| Compound | Symmetry | Case | Theory | Average DOS within approximately ±0.2 eV of the Fermi level [states/eV per atom] | Spin polarisation near the Fermi level [%] | Highest spin moment of any atom [μB] |
|---|---|---|---|---|---|---|
| Y2Ti2O3S3 | P-4m2 | external pressure of 5 GPa | DFT-PBEsol | 0.553 | -9.33 | 0.122 |